Simulation summary

Calculations on tetragonal TiRh4Zn2Al (No. 123) with DFT (r2SCAN) yield an unscreened plasma energy ħω_pl of 4.0 eV, an rms Fermi velocity of 0.63 ×10⁶ m/s, a total DOS at the Fermi level (both spins) of 0.21 per eV per atom, an electron–phonon mass-enhancement parameter λ of 0.10, a transport electron-phonon coupling constant of 0.10 and a phonon energy at which the cumulative transport electron-phonon coupling reaches half its total of 20 meV. Calculations on orthorhombic Y3Pd5 (No. 63) with DFT (r2SCAN) yield an unscreened plasma energy ħω_pl of 3.4 eV, an rms Fermi velocity of 0.52 ×10⁶ m/s, an electron–phonon coupling-weighted log-average phonon energy ħω_log of 9.6 meV, a root-mean-square phonon energy ħω_2 weighted by electron–phonon coupling of 12 meV, a λ⟨ω²⟩ of 32 meV² and a phonon energy at which the cumulative electron-phonon coupling λ(ω) reaches half its total of 9.9 meV. With DFT (r2SCAN), we obtain for rhombohedral Ti5C4O (No. 166) an unscreened plasma energy ħω_pl of 3.8 eV, an rms Fermi velocity of 0.36 ×10⁶ m/s, a total DOS at the Fermi level (both spins) of 0.45 per eV per atom, an electron–phonon mass-enhancement parameter λ of 1.08, a transport electron-phonon coupling constant of 1.21 and a phonon energy at which the cumulative transport electron-phonon coupling reaches half its total of 31 meV. With DFT (r2SCAN), we obtain for HP-LaPdSn an unscreened plasma energy ħω_pl of 2.1 eV, an rms Fermi velocity of 0.41 ×10⁶ m/s, a total DOS at the Fermi level (both spins) of 0.24 per eV per atom, an electron–phonon mass-enhancement parameter λ of 0.17, a transport electron-phonon coupling constant of 0.18 and a phonon energy at which the cumulative transport electron-phonon coupling reaches half its total of 10 meV. With DFT (r2SCAN), we obtain for rock-salt YSe (Fm-3m) an unscreened plasma energy ħω_pl of 6.5 eV, an rms Fermi velocity of 0.88 ×10⁶ m/s, an electron–phonon coupling-weighted log-average phonon energy ħω_log of 10 meV, a root-mean-square phonon energy ħω_2 weighted by electron–phonon coupling of 12 meV, a λ⟨ω²⟩ of 140 meV² and a phonon energy at which the cumulative electron-phonon coupling λ(ω) reaches half its total of 9.0 meV. With PBEsol+SOC, we obtain for tetragonal HfAg (No. 129) an unscreened plasma energy ħω_pl of 4.5 eV, an rms Fermi velocity of 0.52 ×10⁶ m/s, a total DOS at the Fermi level (both spins) of 0.54 per eV per atom, an electron–phonon mass-enhancement parameter λ of 0.25, a transport electron-phonon coupling constant of 0.26 and a phonon energy at which the cumulative transport electron-phonon coupling reaches half its total of 12 meV. Calculations on Ti3GaC2 (P63/mmc) with DFT (r2SCAN) yield an unscreened plasma energy ħω_pl of 3.6 eV, an rms Fermi velocity of 0.47 ×10⁶ m/s, an electron–phonon coupling-weighted log-average phonon energy ħω_log of 26 meV, a root-mean-square phonon energy ħω_2 weighted by electron–phonon coupling of 40 meV, a λ⟨ω²⟩ of 380 meV² and a phonon energy at which the cumulative electron-phonon coupling λ(ω) reaches half its total of 30 meV. With DFT (r2SCAN), we obtain for hexagonal Sr2NiCuSb2 (No. 187) an unscreened plasma energy ħω_pl of 3.1 eV, an rms Fermi velocity of 0.47 ×10⁶ m/s, an electron–phonon coupling-weighted log-average phonon energy ħω_log of 13 meV, a root-mean-square phonon energy ħω_2 weighted by electron–phonon coupling of 16 meV, a λ⟨ω²⟩ of 49 meV² and a phonon energy at which the cumulative electron-phonon coupling λ(ω) reaches half its total of 13 meV.